- TaReS2Se2 (P3m1, no. 156): optB88-vdW lowest optical-branch frequency at the BZ center (negative for an imaginary mode) 22.94 cm⁻¹
- intermetallic Ti2CuAl9 (P-3m1, no. 164): HSE12s lowest optical-branch frequency at the BZ center (negative for an imaginary mode) 39.78 cm⁻¹
- intermetallic AgCu5 (P4/mmm, no. 123), under 20 GPa: HSE06 lowest optical-branch frequency at the BZ center (negative for an imaginary mode) 92.69 cm⁻¹
- B3N2P (I-4m2), at 12 GPa: GFN1-xTB (tight binding) lowest optical-branch frequency at the BZ center (negative for an imaginary mode) 328.2 cm⁻¹
- LuInB2O6 (R-3, no. 148): PBEsol lowest optical-branch frequency at the BZ center (negative for an imaginary mode) 120.5 cm⁻¹, mean electronic dielectric constant ε_∞ 3.609, average lattice thermal conductivity at 300 K 9.376 W/(m·K), phonon thermal conductivity κ_ph in the plane normal to c at 300 K 9.697 W/(m·K), phonon thermal conductivity along the c-axis at 300 K 8.733 W/(m·K), average κ_L at 300 K (isotopically pure) 9.459 W/(m·K)
- SnGe5C2 (Cmm2, no. 35), under 4 GPa: r²SCAN lowest optical-branch frequency at the BZ center (negative for an imaginary mode) 82.21 cm⁻¹
- SnSiO4 (Cmmm, no. 65), shear strain of +4.5% between the [001] and [010] directions: PBEsol lowest optical-branch frequency at the BZ center (negative for an imaginary mode) 134.6 cm⁻¹, average lattice thermal conductivity at 300 K 25.11 W/(m·K), average κ_L at 300 K (isotopically pure) 26.04 W/(m·K)
- bismuth indium oxide (BiInO3) (Pna21, no. 33): PBEsol lowest optical-branch frequency at the BZ center (negative for an imaginary mode) 63.95 cm⁻¹, mean electronic dielectric constant ε_∞ 6.211, directionally averaged long-wavelength refractive index 2.492
- indium aluminum phosphide (In2Al5P7) (I-4m2, no. 119): PBEsol lowest optical-branch frequency at the BZ center (negative for an imaginary mode) 52.89 cm⁻¹, mean electronic dielectric constant ε_∞ 8.977, average lattice thermal conductivity at 300 K 25.34 W/(m·K), phonon thermal conductivity κ_ph in the plane normal to c at 300 K 32.29 W/(m·K), average κ_L at 300 K (isotopically pure) 25.38 W/(m·K), directionally averaged long-wavelength refractive index 2.996
- thallium cadmium indium chloride (TlCdInCl6) (P312, no. 149), constrained to the TlHgInCl6 lattice: HSE06 lowest optical-branch frequency at the BZ center (negative for an imaginary mode) 31.09 cm⁻¹
- AsSeF (P21/m, no. 11): rVV10 lowest optical-branch frequency at the BZ center (negative for an imaginary mode) 59.10 cm⁻¹
- CdZn2STe2 (I-4m2, no. 119), under uniaxial strain of +1.5% in the [001] direction: HSE06 lowest optical-branch frequency at the BZ center (negative for an imaginary mode) 41.59 cm⁻¹